DFT results

We ran r²SCAN on the Y atom at the [1-210]-axis symmetric tilt grain boundary on the (10-11) plane of hcp Ru (one solute atom per 0.66 nm²) (remark: this method missed its lab check) and found that its E_seg,min (from a bulk Ru substitutional site, negative if bound) is -0.77 eV.